DFT results

Crystal  Case  Functional  Remark  Intensity-weighted ⟨ν̃_harm⟩ [1/cm]
α-cristobalite SiO2(101) surface with 4.9 single silanol groups per nm²  band of the antisymmetric C-H stretch of CH3 bonded to C (4 modes per cell) at the reacting site after the step O-SiMe3* + AlMe2(OiPr) → O-AlMe(OiPr)* + SiMe4 (earlier: SiMe3(NMe2) binds at O-H and loses NMe2 as HNMe2), 1.6 nm² cell  DFT (PBEsol)  such values missed their lab check in r2SCAN+rVV10; the product may have lower forms  3033